DFT results

niobium nitride Nb2N in P-31m, #162, Pd impurity, rich limits set by the pure elements or spontaneous vacancies, ignoring other compounds by RPBE on r2SCAN geometries (remark: the same calculation in r2SCAN missed its lab check) → equilibrium Ea for Nb-vacancy-assisted diffusion from the ground-state site, Nb-rich 5.39 eV, activation energy for Nb-vacancy-mediated diffusion at equilibrium under N-rich conditions, referenced to the most stable site 4.17 eV